We ran r²SCAN+rVV10, harmonic on nevskite (BiSe) in P-3m1, No. 164 and found that its maximum phonon frequency (r2SCAN) is 175 cm⁻¹, its frequency of the most unstable phonon mode in r2SCAN with van der Waals corrections (negative, or 0 if none is unstable) is 0 cm⁻¹ and its minimum optical phonon frequency at q = 0 (r2SCAN, imaginary given as negative) is 16 cm⁻¹. When Li2ZnGeTe4 in I-4 is calculated with r²SCAN+rVV10, harmonic, the maximum phonon frequency (r2SCAN) is 358 cm⁻¹, the max. imag. phonon freq. (r2SCAN, listed as negative, 0 if none) is 0 cm⁻¹, the minimum optical phonon frequency at q = 0 (r2SCAN, imaginary given as negative) is 43 cm⁻¹, the Ge phonon band center from r2SCAN is 183 cm⁻¹, the RMS displacement of Ge along one axis at 0 K (r2SCAN) is 0.0445 Å and the ⟨F⟩_Ge (r²SCAN) is 169 N/m.